Computed values

According to DFT (PBEsol), the (10-10) surface plane of Ti$_{2}$ZnN MAX phase (t$_{film}$ = 12.9 Å) has a surface formation energy of 2.42 J/m².
At the hybrid DFT (HSE06) level, a substitutional Se impurity at the Te site (8-fold site) in Ge1 Ni6 Te2 [I4mm] (1/8 substitution) shows a D(E) averaged from about 0.4 eV below to about 0.4 eV above E$_{F}$ of 0.373 states/eV per atom.
At the vdW-DF3-opt1 level, a neutral vacant C site (site 3 of 3) in C3 Hf1 N3 Nb5 [P3m1] (supercell of 48 atoms) shows a D(E) averaged from about 0.4 eV below to about 0.4 eV above E$_{F}$ of 0.350 states/eV per atom.
At the DFT (PBEsol) level, a substitutional P impurity at the S site in Ag1 S1 Se1 Y1 [R-3m] (1/8 substitution) (remark: doubtful: the moment doesn't fit the electron count, so bands are partly filled on this k-mesh) shows a total magnetic moment per cell of 0.778 Bohr magnetons and a largest local magnetic moment (spin contribution) of 0.233 Bohr magnetons.
At the SG4 level, a 2D sheet of Hf3 S4 Te2 [C2/m] (1 layer thick) shows a D(E) averaged from about 0.2 eV below to about 0.2 eV above E$_{F}$ of 0.161 states/eV per atom.
According to SevenNet-0 (machine-learned potential), a neutral F interstitial in RbAuF6 [R-3] (24-atom cell, from the pure elements) has an E$_{form}$ of 0.81 eV.
According to HISS, the (001) surface plane of Sc1 Ti3 [Pmmn] (t$_{film}$ = 5.2 Å) has a D(E) averaged from about 0.2 eV below to about 0.2 eV above E$_{F}$ of 0.807 states/eV per atom.
At the r2SCAN+rVV10 level, Mg1 Ni5 [Cmmm] shows a ΔH$_{f}$ of 0.00 eV per atom.